{"compound": "PbH3Br", "space_group": "#36", "method": "rVV10", "remark": "doubtful", "hole eff. mass (directional harmonic avg.) [m_0]": 1.005}